r2SCAN+rVV10 with HSE06 band edges gives Fm-3m BaO(100) on Fm-3m MnO(100) a ΔEv (film relative to the substrate) of -0.200 eV and a ΔEc (film relative to the substrate) of 0.0178 eV. r2SCAN+rVV10 with HSE06 band edges predicts that cubic BaSe (100) on an orthorhombic BaTiO3 (100) substrate has a ΔEv (film relative to the substrate) of 2.41 eV and a ΔEc (film relative to the substrate) of 1.56 eV. r2SCAN+rVV10 with HSE06 band edges gives trigonal GeO2 (10-10) on a TiO2 (101) [I41/amd] substrate a ΔEv (film relative to the substrate) of -0.837 eV and a ΔEc (film relative to the substrate) of 1.00 eV. r2SCAN+rVV10 with HSE06 band edges predicts that orthorhombic CaSnO3 (010) on a cubic SrTiO3 (100) substrate has a ΔEv (film relative to the substrate) of -0.656 eV and a ΔEc (film relative to the substrate) of 0.216 eV. r2SCAN+rVV10 with HSE06 band edges gives cubic NaCl (100) on a rhombohedral CaSnO3 (10-14) substrate, lattice match 2 a ΔEv (film relative to the substrate) of -0.325 eV and a ΔEc (film relative to the substrate) of 1.56 eV. r2SCAN+rVV10 with HSE06 band edges gives hexagonal BN (0001) on a cubic CdTe (100) substrate, lattice match 2 a ΔEv (film relative to the substrate) of -2.06 eV and a ΔEc (film relative to the substrate) of 2.17 eV. r2SCAN+rVV10 with HSE06 band edges gives HfO2 (001) [Pbca] on a cubic BaSe (100) substrate, lattice match 2 a ΔEv (film relative to the substrate) of -2.52 eV and a ΔEc (film relative to the substrate) of 0.821 eV. r2SCAN+rVV10 with HSE06 band edges predicts that rhombohedral Ga2O3 (01-12) on an orthorhombic K2S3 (010) substrate has a ΔEv (film relative to the substrate) of -1.91 eV and a ΔEc (film relative to the substrate) of 0.358 eV. r2SCAN+rVV10 with HSE06 band edges gives orthorhombic LaLuO3 (100) on a tetragonal BaSrTi2O6 (100) [perovskite (110)] substrate a ΔEv (film relative to the substrate) of -0.324 eV and a ΔEc (film relative to the substrate) of 2.93 eV. r2SCAN+rVV10 with HSE06 band edges predicts that cubic CaF2 (111) on a GaSe (0001) [P63/mmc] substrate has a ΔEv (film relative to the substrate) of -4.06 eV and a ΔEc (film relative to the substrate) of 3.64 eV. r2SCAN+rVV10 with HSE06 band edges predicts that tetragonal BiOI (001) on an orthorhombic BaZnOS (010) substrate has a ΔEv (film relative to the substrate) of -1.07 eV and a ΔEc (film relative to the substrate) of -2.43 eV. r2SCAN+rVV10 with HSE06 band edges predicts that tetragonal SrWO4 (001) on a cubic Ge (100) substrate has a ΔEv (film relative to the substrate) of -5.32 eV and a ΔEc (film relative to the substrate) of -0.0379 eV.